At the LDA level, a neutral Ge interstitial in Sn3Ge8C3 in Cm (42-atom cell) shows a density of states within about 0.4 eV of the Fermi energy of 0.186 states/eV per atom.
At the PBEsol level, the N_O defect in calcium oxide in P6_3/mmc, no. 194 (sublattice concentration 1/16) shows a net spin magnetisation per cell of 1 μB and a largest local spin magnetic moment μ_spin of 0.752 μB.
At the r²SCAN+SOC level, BaPtGe3 in I4mm, no. 107 shows a calculated electronic band gap of 0.00 eV.
According to r²SCAN+SOC, a (0001)-oriented surface of Rh2Pd in P-3m1, no. 164 (19.8 Å thick film) has a density of states within about 0.2 eV of the Fermi energy of 1.726 states/eV per atom.
At the r2SCAN level, a (001) thin film of CoNi2 (≈12-Å-thick layer, film plane {111} in the underlying cubic frame, outermost Ni exchanged for Cu) shows a density of states within about 0.2 eV of the Fermi energy of 0.798 states/eV per atom, a spin polarization near the Fermi level of -62.00 % and a largest local spin magnetic moment μ_spin of 1.994 μB.
At the PBEsol level, a neutral Ga vacancy (4-fold site) in La2Ir4CuGa3 in P-4m2 (30-atom cell, from the pure elements) shows an E_f of 2.84 eV.
According to vdW-DF2, a (101)-oriented surface of TaPd5Al4 in P4/mmm, no. 123 (11.6 Å thick film) has a density of states within about 0.2 eV of the Fermi energy of 0.548 states/eV per atom.
According to r2SCAN, Ba2AuCu3As4 in C222, no. 21 has a density of states within about 0.4 eV of the Fermi energy of 0.359 states/eV per atom.
According to r2SCAN, a (11-20)-oriented surface of Al4NP3 in R3m, no. 160 (5.5 Å thick film) has an EA of 4.65 eV.
According to HSE06, the Cu_Hg defect in CsLiHgSe2 in Cmme, no. 67 (sublattice concentration 1/6) has a calculated maximum bandgap in the neighbourhood of the Fermi energy of 2.364 eV, a calculated E_LUMO − E_HOMO of 0.592 eV, a net spin magnetisation per cell of 1 μB and a largest local spin magnetic moment μ_spin of 0.246 μB.
According to vdW-DF-cx, a two-dimensional crystal of LiZnCl3 in C2/m, no. 12 (1L) has a formation energy from the elements of -1.49 eV/atom.
According to r2SCAN, Hf3Ti4TaN8 in R-3m has a lattice parameter a of 6.202 Å and a lattice parameter c of 15.08 Å.
According to r²SCAN+rVV10, PbGeTeO6 in P312 has a formation energy from the elements of -1.50 eV/atom.
According to PBEsol, the Co_Ni defect (site 1 of 3) in Cr3Ni5 in Cmmm, no. 65 (sublattice concentration 1/20) (remark: doubtful) has a density of states within about 0.4 eV of the Fermi energy of 1.230 states/eV per atom, a spin polarization near the Fermi level of 33.61 %, a net spin magnetisation per cell of 6.374 μB and a largest local spin magnetic moment μ_spin of 1.573 μB.
According to PBEsol, a (11-20)-oriented surface of Ba2Pd6CuP in R-3m, no. 166 (6.8 Å thick film) has a work function Φ of 3.48 eV.
At the AK13 level, KAgZrF6 in P312, no. 149 shows a one-third of the trace of the high-frequency dielectric tensor of 1.938 and an isotropically averaged refractive index n(λ → ∞) of 1.392.
According to HSE06, a (001)-oriented surface of ScFe4P2 in P4_2/mnm, no. 136 (7.0 Å thick film) (remark: doubtful: it includes the strain energy of another functional's geometry) has a surface energy γ of 1.43 J m-2.
At the PBEsol level, a (100)-oriented surface of NdRu2Ge2 in I4/mmm, no. 139 (6.3 Å thick film) shows a density of states within about 0.2 eV of the Fermi energy of 0.720 states/eV per atom.
According to r2SCAN, the As_Bi^{0} defect in Pd5BiAs in P4/mmm, no. 123 (28-site supercell) has a density of states within about 0.4 eV of the Fermi energy of 0.512 states/eV per atom.
According to PBEsol, a neutral Ge vacancy (next to 2 S and 4 Te) in Sn3Ge3STe5 in P1 (24-atom cell) has a mean outward NN displacement Δr around the defect of 0.065 Å and a maximum change in position of a host atom of 0.352 Å.
At the r²SCAN+rVV10 level, the (010) surface of MgZnSe2 in Pna21 (8.2 Å film) shows a surface energy γ of 0.53 J m-2.
According to SevenNet-0 (machine-learned potential), a (110)-oriented surface of full-Heusler HfNi2Sn (11.0 Å thick film) has a surface energy γ of 0.91 J m-2.
According to PBEsol, a (001)-oriented surface of Au5Ag6Cu in Immm, no. 71 (18.1 Å thick film) has a density of states within about 0.2 eV of the Fermi energy of 0.276 states/eV per atom.
At the mBEEF level, Ba8Pt3S in R-3m, no. 166 shows a density of states within about 0.4 eV of the Fermi energy of 0.715 states/eV per atom.
At the HSE06+D3(BJ) level, a sheet of NaOsOCl4 in C2/m (1 layer) (remark: doubtful: this k-mesh is coarse for a metal) shows a work function Φ of 7.14 eV.
At the r²SCAN+D3(BJ) level, a two-dimensional crystal of PdSeS in P3m1, no. 156 (1L) shows a cleaving energy of 0.54 J m-2.
At the HSE06 level, zinc metastannate in R32, no. 155 shows a calculated maximum bandgap in the neighbourhood of the Fermi energy of 3.106 eV and a calculated E_LUMO − E_HOMO of 3.106 eV. In the lab, ZnSnO3 (phase not stated) shows a band gap of 3.5 eV (1e+20 carriers per cm³).
At the HISS level, the (11-20) surface of KNCO in R3m (12.5 Å film) shows an EA of 0.94 eV.
According to vdW-DF2, the V_In^{0} defect in TiPt6In in P4/mmm, no. 123 (32-site supercell) has a density of states within about 0.4 eV of the Fermi energy of 0.629 states/eV per atom.
According to PBEsol, V12AuSi3 in Pmmm, no. 47 has a density of states within about 0.4 eV of the Fermi energy of 1.199 states/eV per atom.
According to N12, the La_Y^{0} defect in Na2LaYSe4 in P2/m, no. 10 (32-atom supercell, elemental reference states) (remark: doubtful: it includes the strain energy of another functional's geometry) has an E_f of -0.38 eV.
According to WC, the S_F defect (6-fold site) in Cs2NaAuF6 in I4/mmm, no. 139 (sublattice concentration 1/18) has a net spin magnetisation per cell of 1 μB and a largest local spin magnetic moment μ_spin of 0.677 μB.